When substitutional vanadium on the silicon site in beta-Si3N4 (total magnetic moment 1 μB for q = 0 and 2 μB for q = -1) is calculated with DD-r2SCAN, the mass-weighted displacement ΔQ between the charge states (0/-1) is 1.02 amu^½ Å and the largest displacement of an atom between the charge states (0/-1) is 0.11 Å.
We ran harmonic transition-state theory on RPBE//rev-vdW-DF2 on the reaction SiH2I2* → SiHI2* + H* on Si-terminated TiSi(210) (axes b < c < a) (remark: a bond is so stretched that an adsorbate may be little more than its pieces; it probably has a faster way to split) and found that its log10 of the backward rate constant in s⁻¹ (300 °C, per site at unit coverages) is 10.6.
When Mo on Pd(111) in pseudomorphic registry is calculated with RPBE (remark: the same calculation in r2SCAN+rVV10 missed its lab check on wetting; the slab's magnetism may be an artefact), the energy per atom to add monolayer 1 from the unstrained bulk metal (negative if it wets) is 0.64 eV, the energy per atom to add monolayer 2 from the unstrained bulk metal is 0.19 eV, the energy per atom to add monolayer 3 from the unstrained bulk metal is 0.32 eV, the change in surface energy from the first monolayer, against the bulk metal is 1.50 J/m², the binding energy per atom of the first monolayer against free atoms (positive if bound) is 5.01 eV and the energy per atom to bury the first monolayer under the substrate's top layer is -0.91 eV.
We ran transition-state theory on r2SCAN+rVV10 on the reaction Mo(PhEt)2 → C16H19Mo* + H* (by C-H scission; Mo(PhEt)2 = bis(ethylbenzene)molybdenum) on pristine Ru(0001) (in-plane cell area 1.01 nm², pressure of the gas 10 Pa) (remark: this method missed its lab check on sticking probabilities; crowded by its periodic images) and found that its log10 of the reverse rate constant in s⁻¹ (250 °C) is 6.1.
When the gas-phase dissociative ionization e⁻ + Ti(NH2)(NMe2) → Ti(NH2)⁺ + NMe2 + 2 e⁻ is calculated with B2GP-PLYP-D3(BJ)//ωB97X-D3(BJ) (remark: not checked against measurements; a structure keeps a stray imaginary mode), the thermochemical threshold energy at 0 K is 9.83 eV.
When the gas-phase oxidative addition Ir(hfac)(CO)2 + H2 → IrH2(hfac)(CO)2 (hfac: hexafluoroacetylacetonate) is calculated with ωB97X-D3(BJ), the activation entropy at 298 K and 1 bar (from separated reactants, singlet path) is -110.4 J/(mol K) and the zero-point contribution to the activation enthalpy (from separated reactants, singlet path) is 10.3 kJ/mol.
When the 3-cation-layer free-standing (111) slab of cubic P-43m HfO2 (no adsorbates, symmetry imposed) is calculated with r2SCAN on r2SCAN+rVV10 geometries (remark: not checked against measurements; keeps its phase only while its symmetry is held), the surface energy (mean of both faces) is 1.24 J/m², the energy relative to the bulk monoclinic (P21/c) phase is 746.6 meV per cation and the magnitude of the difference between its faces' vacuum levels is 0.03 eV.
When the aqueous cleavage of the Si-O bond of Si(OH)2F-OSiH3 (a cluster model of SiO2) by acid hydrolysis with H3O⁺ (2 further explicit waters, etchant at 1 mol/L, associative path) is calculated with DLPNO-CCSD(T)/CBS//B3LYP-D4 plus ωB97M-V/SMD solvation (remark: this method missed its lab check; the change with temperature is unreliable; probably too high, as the hydronium must stay beside the bond), the log10 of the Eyring rate per bond in s⁻¹ (80 °C, 1 mol/L of etchant) is -0.9 and the log10 of the Eyring rate per bond in s⁻¹ (160 °C, 1 mol/L of etchant) is 0.0.
When the aqueous cleavage of the Si-C bond of Si(OH)2F-CH3 (a cluster model of a low-k organosilicate) by water (3 further explicit waters, in pure water, direct path with no adduct) is calculated with ωB97M-V/SMD//B3LYP-D4 (remark: this method missed its lab check), the Gibbs energy barrier at 25 °C (largest rise from the reactants or any minimum reached first) is 185.7 kJ/mol and the log10 of the Eyring rate per bond in s⁻¹ (25 °C, in pure water) is -19.7.
We ran PBEsol on HSE06 geometries on a complex of substitutional fluorine on the oxygen site and substitutional nitrogen on the oxygen site in β-Ga2O3 (charge +1, spin 1/2, on the O site with 3 Ga at a mean 1.91 Å and the O site with 3 Ga at a mean 1.87 Å, about C1 symmetry, nucleus: Ga with 3 O at 1.83 to 1.86 Å and 1 N at 1.90 Å, 1.9 Å from the atom with the most spin) (remark: the isotropic part lacks core polarization) and found that its isotropic ⁶⁹Ga hyperfine coupling a is -108 MHz and its axial ⁶⁹Ga hyperfine coupling b (A∥ = a + 2b) is 2.55 MHz.
When randomly distributed Hf vacancies in HfN (Fm-3m, cubic) (5.8 defects per 100 lattice sites, i.e. 12% of the Hf sublattice, static lattice, directionally averaged) is calculated with LDA + Kubo-Greenwood on PBEsol geometries (remark: not checked against measurements), the residual resistivity is 53.4 μΩ cm and the residual resistivity per defect concentration is 9.3 μΩ cm per % of sites.
When gas-phase negative ion formation via e⁻ + MoCl6 → MoCl5⁻ + Cl is calculated with r2SCAN-D4//ωB97X-D3(BJ) (remark: not checked against measurements), the thermochemical threshold energy at 0 K is -2.18 eV.